Simulation summary

According to r2SCAN+D3(BJ)-ATM, P substituting for O (site 2 of 3) in Al4CO4 (Cmc21) (1 in 16) (remark: doubtful) has a computed widest gap near the Fermi level of 0.752 eV.
According to CAM-B3LYP, the neutral point defect Sn_i in ZnSnSi2O7 (C2/c) (44-site supercell) has a computed widest gap near the Fermi level of 5.548 eV and a computed gap between filled and empty levels of 5.548 eV.
According to HSE, the point defect As_P (site 3 of 5) in In5Al2P5Sb2 (R3m) (doped with 20% arsenic) has a computed widest gap near the Fermi level of 0.234 eV and a computed gap between filled and empty levels of 0.234 eV.
At the GGA-PBEsol level, Br substituting for Te (next to 3 In, 2 Pb and 1 Th) in ThIn2PbTe4 (P2/m) (1 in 16) shows a computed widest gap near the Fermi level of 0.242 eV and a computed gap between filled and empty levels of 0.000 eV.
According to HSE, a neutral O interstitial in RaHfO3 (Pm-3m) (35-atom cell) (remark: doubtful) has a computed widest gap near the Fermi level of 3.007 eV.
According to HLE17, the neutral point defect Se_i in Cd5HgS4Se2 (P3m1) (36-site supercell) has a computed widest gap near the Fermi level of 0.916 eV and a computed gap between filled and empty levels of 0.916 eV.
At the GGA-PBEsol level, the point defect As_N in cadmium cyanamide (R-3m) (substitution level 1/16) shows a computed widest gap near the Fermi level of 1.490 eV and a computed gap between filled and empty levels of 1.490 eV.
At the GGA-PBEsol level, the neutral point defect K_i in K2SrSnBr6 (R3) (30-site supercell) shows a computed widest gap near the Fermi level of 2.894 eV and a computed gap between filled and empty levels of 0.021 eV.